Within r²SCAN+SOC, W on the Nb site (W_Nb) in Nb-In compound Nb3In (space group Pm-3n, #223) (substituted fraction x = 1/24) (remark: doubtful: it includes the strain energy of another functional's geometry) is found to have an energy of substitution of 0.67 eV.

Within GGA-PBEsol, the Nb-W compound Nb2W5 (space group R-3m, #166) is found to have a K_0 of 280 GPa.